[HSE06] ZrNa2K2S3Se (Cm): calculated Eg (direct) = 4.076 eV